* La<sub>4</sub>SeS<sub>3</sub>F<sub>4</sub> in Fmm2: HSE06 (remark: doubtful: it includes the strain energy of another functional's geometry) mixing energy relative to LaSF and LaSeF in the P-6m2 structure 4.970 meV per atom